Compound  Symmetry  Method  Total magnetic moment per atom [μ_B/atom]
cesium hexachloroprotactinate(IV) (Cs2PaCl6)  Fm-3m  r²SCAN+rVV10  0.11
Ca3Mn2Si4O14  C2/c  r²SCAN+U  0.35
Na2Cu(C5O5)2·6H2O  P-1  r²SCAN+rVV10  0.02
Gd2RhGa4Ge2  I4/mmm  r²SCAN  0.00
MgCo4In  F-43m  r²SCAN  1.18
TaMnGaC  P63mc  r²SCAN  0.00
Na4Y3NpS8  R-3m  r²SCAN  0.25
CrFe14Ga  Cmmm  r²SCAN  2.09
MnRhGa2  P4/mmm  r²SCAN  0.00
Cs2OsBr2F4  Fmmm  r²SCAN+rVV10  0.00
Na2MnScS4  P2/m  r²SCAN  0.50
CoPt8Cu2  C2/m  r²SCAN  0.31
RbRa4O5  C2/m  r²SCAN  0.10
TiNbNi2Si4  P4mm  r²SCAN  0.17
MgCu2-type ZrV2  -  r²SCAN  0.00
CrUSe4  P2/m  r²SCAN+rVV10  0.00
Ti2SnTaO8  Cmmm  r²SCAN+U  0.00
BaCrSbO6  P312  r²SCAN+U  0.00
Y5Mg2Fe2  Cmce  r²SCAN  0.00
Mo5Cr  Cmmm  r²SCAN  0.00
Ba6Ir5O16  Cmce  r²SCAN  0.04
PbNiO3  R3c  r²SCAN+U  0.00
RbCuCl3  Pbcn  r²SCAN+rVV10  0.00
NiRh8  I4/mmm  r²SCAN  0.00
CrPoBr  P3m1  r²SCAN+rVV10  1.00
Cs3TlNp2Se6  C2/m  r²SCAN+rVV10  0.00
Rb2TlCrF6  Fm-3m  r²SCAN+U  0.00
Ta2V3Mo4  C2/m  r²SCAN  0.00
Sc5Pt  C2/m  r²SCAN  0.20
Co5NiGa6  Cmmm  r²SCAN  0.00
Sr3Fe2VO9  P-3m1  r²SCAN+U  0.00
rubidium cobalt trichloride (RbCoCl3)  P6_3/mmc  r²SCAN+U+rVV10  0.00